Al2O3 in its bulk form [R-3c], etch reaction 1/2 Al2O3(s) + 3 Hdmae(g) → Al(dmae)3(g) + 1.5 H2O(g) (dmae = 2-dimethylaminoethoxide); HSE06-D3(BJ)//r2SCAN+rVV10 (remark: only r2SCAN+rVV10 has a lab check's verdict); overall ΔE per removed atom 0.92 eV
the gas-phase dissociative ionization e⁻ + SiH3(CH2Ph) → SiH3⁺ + CH2Ph + 2 e⁻; CCSD(T)//ωB97X-D3(BJ) (remark: not checked against measurements); thermochemical onset at 0 K 11.31 eV
H2S adsorbed on bare GaAs(110), coverage 0.74 per nm², intact; HSE06-D3//r2SCAN+rVV10 (remark: the same calculation in r2SCAN+rVV10 missed its lab check); adsorption energy, defined as E(adsorbate/surface) − E(surface) − E(free adsorbate) -0.96 eV
GaN(0001), with NH2 on three in four of the top Ga atoms and NH3 on the rest, band of the symmetric N-H stretch of weakly hydrogen-bonded NH2 bonded to Ga (6 modes per cell), 1.0 nm² cell; r2SCAN+rVV10 (remark: not checked against measurements; the slab has an unscreened polarization field); IR band intensity per simulation cell (electric field along the surface normal) 0.5 km/mol
one F atom replacing one O atom in amorphous In-Ga-Zn oxide (In:Ga:Zn atomic ratio 2:1:2), O site originally coordinated by two Ga at 1.82 and 1.85 Å and one Zn at 1.98 Å; HSE06 hybrid DFT (remark: a learned potential made the glass; not checked against measurements; one site in one model; includes a lasting rearrangement of the glass); (+1/-1) thermodynamic transition level below the conduction band edge -0.90 eV
SiH2-Si + HO2⁻ reaction (aqueous Si-Si oxidation, Si(100) modeled as an edge of the H-terminated Si10 cage), stepwise oxidative pathway, 1 M etchant, 3 added explicit waters; B3LYP-D4/C-PCM (remark: this method missed its lab check); G(top) − G(bottom) at 25 °C for the two points that set the ωB97M-V barrier 57.6 kJ mol⁻¹
gas-phase dissociation B(allyl)Me2⁺ → B(allyl)Me⁺ + CH3; ωB97M-V//ωB97X-D3(BJ) (remark: not checked against measurements); dissociation energy D_0 1.68 eV
a-InZnO (In:Zn = 2:1), In atom (bonded to 6 O; 3.77 Å from the defect) at interstitial H (charge -1; as H on metal; nearest metals In at 1.8 Å, In at 2.1 Å, In at 2.7 Å, Zn at 3.1 Å and Zn at 3.4 Å); LAK on r2SCAN geometries (remark: such values missed their lab check, which had only other elements; a learned potential made the glass; usually not the lowest form at this charge); ¹¹⁵In nuclear quadrupole coupling constant (C_Q) -218 MHz
the gas-phase dissociative ionization e⁻ + InH3(SMe2) → InH2(SMe2)⁺ + H + 2 e⁻; r2SCAN-D4//ωB97X-D3(BJ) (remark: not checked against measurements); thermochemical onset at 0 K 8.66 eV
O-transfer step from adsorbed CH2CO to the Ir(111) surface, CH2CO* → CH2C* + O*; RPBE//rev-vdW-DF2; intrinsic activation energy of the surface step, from the adsorbed reactant 1.40 eV; transition-state energy relative to the gas-phase reactant 0.53 eV
isolated Ca⁰–Sb⁰ atom pair, lowest state found, E(AB) − E(A) − E(B); scalar-relativistic MP2 (remark: not checked against measurements; less sure, as one determinant describes the pair poorly); interaction energy at a separation of 2.6 Å -0.049 eV
gas-phase reaction [Ca(NH2)2]2 → 2 Ca(NH2)2; ωB97M(2)//PBE0-D3(BJ) (remark: not checked against measurements); enthalpy of dissociation at 298 K 304.4 kJ mol⁻¹